Simulation summary

Formula; Case; Theory; Remark; Bonded O–Hf distance [angstrom]; d(O–Hf_ads) [angstrom]; d(H···A) of the H-bond accepted from O [angstrom]
HfO2(-111) (monoclinic, hydroxylated, 2.3 terminal OH nm⁻² + 2.3 bridging OH nm⁻²); "surface O atom (bonded to Hf, and to Hf of the adsorbate; accepting an H bond from O; level with the adsorbate-free surface's top heavy atom) beside the adsorbed product of the step O-H* + Hf(MeCp)2Me(OMe) → O-Hf(MeCp)Me(OMe)* + MeCpH, coverage 0.76 per nm²"; r²SCAN+rVV10; the product may have lower forms; 2.01; 1.94; 1.83